Computed values

Within HSE06, tin substituting for magnesium (12-fold site) in anticotunnite Mg2Si (substituted fraction x = 1/16) is found to have a density of states within about 0.4 eV of the Fermi level of 0.176 states/eV per atom. The (101) facet of tetragonal TaPt4 (space group I4/m, tetragonal) (d_slab = 13.3 Å) was studied in r2SCAN, where its surface energy equals 2.30 J/m². A sheet of ZnB2C8N8 (space group P-3m1) (1 layer) was studied in HSE06+D3, where its electron affinity equals 3.92 eV. Within OFR2, bismuth substituting for arsenic in monoclinic Cu3AsSSe3 (space group Cm, monoclinic) (substituted fraction x = 1/4) is found to have a density of states within about 0.4 eV of the Fermi level of 0.444 states/eV per atom. Within HSE06, zinc substituting for cobalt in tetragonal Ir2CoNi (space group I4/mmm, tetragonal) (20% Zn doping) is found to have a density of states within about 0.4 eV of the Fermi level of 0.476 states/eV per atom, a spin polarisation near the Fermi level of -19.97 % and a largest spin moment on one atom of 2.347 μB. Within HSE06, Ti3AuC (space group Cmcm) is found to have a density of states within about 0.4 eV of the Fermi level of 0.479 states/eV per atom. A neutral niobium antisite on the titanium site (next to 6 Al, 2 Nb and 6 Ti) in rhombohedral Ti3Nb2Al2 (space group R-3m, rhombohedral) (28-atom simulation cell, with respect to the elemental phases) was studied in PET-MAD-S 1.6 (machine-learned potential), where its defect formation energy equals 0.08 eV. Sc2NbZn (space group P4/mmm) was studied in r2SCAN+SOC (remark: doubtful: the average over energy may be far from the value at the Fermi level itself, and can even change the other way), where its density of states within about 0.4 eV of the Fermi level equals 0.835 states/eV per atom. triclinic Cu4Hg2Si2S4TeSe3 (space group P1, triclinic) was studied in PET-OMat-S (machine-learned potential), where its energy of formation equals -0.30 eV per atom. The (110) surface of MgNiSi (space group Pnma) (10.1 Å film) was studied in r2SCAN, where its calculated band gap equals 0.00 eV. orthorhombic ZrW2MoSe8 (space group Pmm2, orthorhombic) was studied in GFN1-xTB (tight binding) (remark: doubtful: it relaxed to a cell whose proportions differ from the given one's by over 8%), where its density of states within about 0.4 eV of the Fermi level equals 0.353 states/eV per atom. The (110) surface of Rb2AgNiF6 (space group Fm-3m) (5.9 Å film) was studied in HSE06, where its largest spin moment on one atom equals 0.918 μB. Within rev-vdW-DF2, the (100) facet of tetragonal Ti4Nb4Rh (space group I4/mmm, tetragonal) (d_slab = 9.6 Å) (remark: doubtful: it includes the strain energy of another functional's geometry) is found to have a surface energy of 2.21 J/m². Within MACE-MPA-0 (machine-learned potential), nickel substituting for platinum in A15 Mo3Pt (substituted fraction x = 1/8) is found to have a substitution energy of 0.77 eV. tetragonal CaTiO3 (space group I4/mcm, tetragonal) was studied in r2SCAN+D3(BJ) (remark: doubtful: it includes the strain energy of another functional's geometry), where its energy of formation equals -3.49 eV per atom. Measurements on CaTiO3 (Pnma) find a formation enthalpy of -1660 kJ/mol, or -3.4409 eV/atom (298 K). Within WC, the (001) facet of NaCl-type GdBi (d_slab = 15.7 Å) (remark: doubtful: it includes the strain energy of another functional's geometry) is found to have a surface energy of 0.58 J/m². Ag4Si (space group P-421c) was studied in PET-OMat-S (machine-learned potential), where its energy of formation equals 0.08 eV per atom. orthorhombic HfNbN2 (space group Pbcm, orthorhombic) was studied in r2SCAN, where its calculated band gap equals 0.00 eV. Within SevenNet-l3i5 (machine-learned potential), neutral interstitial copper in trigonal NaSrCuF6 (space group P312, trigonal) (27-atom simulation cell, with respect to the elemental phases) is found to have a defect formation energy of -2.19 eV. hexagonal CaLaPt4In2 (space group P-6m2, hexagonal) was studied in HSE12s, where its density of states within about 0.4 eV of the Fermi level equals 0.358 states/eV per atom. Gold substituting for zinc (site 1 of 4) in monoclinic Cd3HgZn4S8 (space group Pm, monoclinic) (substituted fraction x = 1/8) was studied in SevenNet-0 (machine-learned potential), where its substitution energy equals 1.80 eV. Within MACE-MPA-0 (machine-learned potential), a neutral zirconium vacancy in tetragonal ordered ZrIn0.5Al0.5 (space group P4/mmm, tetragonal) (32-atom simulation cell, with respect to the elemental phases) is found to have a defect formation energy of 1.87 eV. Copper substituting for silver in tetragonal Pd2AgSe4 (space group I4_1/amd, tetragonal) (substituted fraction x = 1/4) was studied in HSE06, where its density of states within about 0.4 eV of the Fermi level equals 0.409 states/eV per atom. Within MACE-MPA-0 (machine-learned potential), neutral interstitial boron in tetragonal Mg3BN3 (space group P4/mmm, tetragonal) (56-atom simulation cell, with respect to the elemental phases) is found to have a defect formation energy of 0.89 eV. A neutral gold vacancy in rhombohedral Sr4AuN2I (space group R-3m, rhombohedral) (32-atom simulation cell, with respect to the elemental phases) was studied in PBEsol, where its defect formation energy equals 0.49 eV. Within PBEsol+DMFT, the (0001) facet of rhombohedral Ti3In2 (space group R-3m, rhombohedral) (d_slab = 14.6 Å) is found to have a largest lasting moment of a d shell in the paramagnet of 0.502 μB, a largest instantaneous moment of a d shell of 1.775 μB and a mass enhancement of the quasiparticles of 1.394. Within HSE12s, a neutral Fe interstitial in Ti3Fe (space group Cmcm) (24-atom cell) is found to have a density of states within about 0.4 eV of the Fermi level of 0.714 states/eV per atom. The (010) surface of Ba2AgIn2 (space group C2/m) (7.8 Å film) was studied in HSE06, where its work function equals 2.41 eV. Within HSEsol, orthorhombic ordered Hf0.5Zr0.5Cu3 (space group Pmm2, orthorhombic) is found to have a density of states within about 0.4 eV of the Fermi level of 0.406 states/eV per atom. Phosphorus substituting for sulfur (next to 4 Zn) in monoclinic ordered Cd0.4Zn0.6S (space group Cm, monoclinic) (substituted fraction x = 1/15) was studied in PBEsol, where its calculated gap between filled and empty levels equals 0.000 eV. Within MACE-MPA-0 (machine-learned potential), beryllium substituting for germanium in rhombohedral GeTe (substituted fraction x = 1/16) is found to have a substitution energy of 0.30 eV. The (001) surface of Ta10Nb (space group C2/m) (14.2 Å film) was studied in rev-vdW-DF2, where its work function equals 3.98 eV.